Q: What does r2SCAN meta-GGA give for Mg on Si's site next to P on Si's site in alpha-quartz SiO2 [P3221] (net spin 1 μB at charge 0 and 0 μB at charge -1)?
A: The ΔQ (0/-1) is 1.92 amu^½ Å and the maximum displacement of any atom between the q = 0 and q = -1 geometries is 0.14 angstrom.

Q: What does PBEsol ΔSCF on r2SCAN+rVV10 geometries give for a surface Hf atom (bonded to 6 O, and to F of the adsorbate; 3.1 Å below the adsorbate-free surface's top heavy atom) beside reacted CF2 (turned into CHF2 (with H from the slab, on Hf and O)) on a-HfO2 (6.7 OH/nm²) (surface coverage 0.84 nm⁻²) (remark: its lab check passed, but had no case like this; one small patch, and a learned potential made the glass; its calibration, in a metal, may not carry over; other products may be lower; less sure for a transition metal in a compound)?
A: The E_B(Hf 4f7/2) (adsorbate-free surface E_vac = 0, calibrated to one experimental line) is 20.77 eV.